First-principles data

Task: estimate the DFT (r2SCAN) result for a Ni atom occupying a Zn lattice site in tetragonal Y4Au3Zn (space group #123) (1 in 4).
Answer: energy of substitution 0.34 eV

Task: estimate the DFT (r2SCAN) result for a Hf atom occupying a Nb lattice site (14-fold site) in orthorhombic Nb3N (space group #62) (1 in 24).
Answer: energy of substitution -0.36 eV